Calculated properties

Within r²SCAN on HSE06 geometries, C incorporated on the O sublattice adjacent to a F interstitial in low quartz (silicon dioxide) (charge 0, spin 1/2, about C1 symmetry, nucleus: O with 2 Si at 1.61 to 1.62 Å, 2.74 Å from the atom with the most spin) is found to have a quadrupole coupling eQVzz/h of ¹⁷O of -4.89 MHz and a net spin on the atom (in its Voronoi cell) of 0.015 electrons.
Within DD-PBE0 on HSE06 geometries, Ta incorporated on the Hf sublattice in monoclinic hafnium dioxide (space group P2$_1$/c, No. 14) (charge 0, spin 1/2, about C1 symmetry, nucleus: O with 1 Ta at 2.15 Å and 3 Hf at 2.15 to 2.24 Å, 2.15 Å from the atom with the most spin) (remark: the sign means little, as η is near 1) is found to have a quadrupole coupling eQVzz/h of ¹⁷O of 1.13 MHz.